{"formula": "trigonal MgCd2SeTe2", "sg": "P3m1", "xc": "GW (G₀W₀@LDA)", "theoretical smallest direct gap [eV]": 1.520}
{"formula": "3C-silicon carbide", "case": "(111) plane strained biaxially by +1.5%", "xc": "HISS", "theoretical smallest direct gap [eV]": 6.289, "experimental value": "unstrained SiC (3C, F-43m): smallest direct gap = 5.8 eV (X5v-X1c critical point transition, assigned with band calculation, reflectivity)"}